{"compound": "NiAl", "space_group": "Pm-3m", "system": "free-standing 1.29 nm thick (100) film, 9 atomic layers, both faces Al-terminated, with 6.1 O atoms/nm² adsorbed in an ordered layer on the top face, 300 K, current along [010]", "method": "RPBE on rescaled r2SCAN geometries", "remark": "not checked against measurements", "conductance per unit width in the ballistic limit [G₀/nm]": 13.8, "ballistic Landauer conductance per cross-sectional area G/A [×10¹⁵ S/m²]": 0.818, "per-area ballistic conductance ratio (G/A)/(G/A)_bulk": 0.847, "(σ/τ)/(σ/τ)_bulk at equal constant τ": 0.620, "ballistic conductance ratio G/G_clean (same crystallographic direction)": 0.856}